First-principles data

With DFT (PBEsol), we obtain for HfZr2CN2 (P-3m1) a C33 of 445.7 GPa, a C44 of 196.7 GPa, a direction-averaged Drude plasma frequency of 6.891 eV, an intraband plasma frequency ωp (E ∥ ab) of 7.137 eV, a Drude ħω_p (c-axis component) of 6.369 eV and a (ρλ)_avg over directions of 9.083 10⁻¹⁶ Ω m².